Simulation summary

PBEsol run on lone Mo adatom on 3% biaxially compressed Ti(0001) (remark: the program warned about an electronic state; functionals disagree on its spin; the clean slab's structure differs between functionals) finished: distance to the nearest Ti atom (at the easiest hop's saddle) = 2.22 Å, height above the clean surface's outermost atom (at the easiest hop's saddle) = 1.24 Å, magnitude of its Hirshfeld spin moment (at the easiest hop's saddle) = 0.00 μB